Compound; Space group; Case; Functional; Remark; Result
AuGa; Pnma; -; r2SCAN+rVV10; -; electronic density of states near the Fermi level (within about 0.4 eV) 0.256 states/eV per atom
Fe2Si2Tm; I4/mmm; -; HSE12; -; "electronic density of states near the Fermi level (within about 0.2 eV) 0.184 states/eV per atom; spin polarisation near the Fermi level 5.04 %; maximum spin magnetic moment on a single atom 1.966 μB"
AuNb4; C2/m; (100) surface plane, 6.7 Å film; GGA-PBEsol; -; electronic density of states near the Fermi level (within about 0.2 eV) 1.468 states/eV per atom
Cd2MgO4Zn; P2/m; -; HSE; -; "calculated widest gap in the density of states around E_F 1.932 eV; calculated occupied-unoccupied gap 1.932 eV"
Mn4RhAu3Sb4; P-43m; -; BEEF-vdW; -; "electronic density of states near the Fermi level (within about 0.4 eV) 0.252 states/eV per atom; maximum spin magnetic moment on a single atom 4.142 μB; magnetocrystalline anisotropy per atom (positive favours an easy axis over an easy plane) 0.000 meV atom⁻¹; magnetocrystalline anisotropy energy density (positive for an easy axis) 0.000 MJ/m³; orbital moment m_orb of the most strongly magnetic element 0.025 μB; excess enthalpy over a mechanical mixture of F-43m MnRhSb and F-43m MnAuSb -47.12 meV atom⁻¹"
SrPdTe; P-6m2; neutral Pd-on-Te antisite (site 1 of 2), 36-atom cell; r²SCAN; -; "average outward displacement of the defect's nearest neighbors -0.007 Å; maximum atomic displacement in the host lattice 0.096 Å"
GeIrMg; P4/nmm; -; GGA-PBEsol; -; compression modulus 117 GPa
HfS6Sn2; -; In at the Sn position in a sheet, 1 in 8; r2SCAN+rVV10; -; work function Φ 7.16 eV
Heusler Cu2ErIn; -; (110) surface plane, 6.9 Å film; MACE-MPA-0 (machine-learned potential); -; γ_surf 1.09 J/m²
FeSi; Pm-3m; Pb at the Si position, 1 in 16; r2SCAN-L; doubtful: the average over energy may be far from the value at the Fermi level itself, and can even change the other way; electronic density of states near the Fermi level (within about 0.4 eV) 0.537 states/eV per atom
InPdRhY; F-43m; -; r2SCAN+D3(BJ)-ATM+SOC; -; ΔE_f -0.82 eV/atom
C2N3Nb4W; P3m1; F at the C position (site 1 of 2), 1 in 8; r2SCAN+rVV10; -; electronic density of states near the Fermi level (within about 0.4 eV) 0.250 states/eV per atom
Bi4SeY5; I4/m; -; WC; -; electronic density of states near the Fermi level (within about 0.4 eV) 0.271 states/eV per atom
FeGa3Sc3Sn2; P-62m; (10-10) surface plane, 6.0 Å film; PET-OMat-S (machine-learned potential); -; γ_surf 0.80 J/m²
AlAu2Ca; Pnma; (100) surface plane, 3.7 Å film; DFT-LDA; -; work function Φ 3.71 eV
SnZr3; Pm-3m; (111) surface plane, 15.3 Å film; v2-sregTM; -; work function Φ 4.17 eV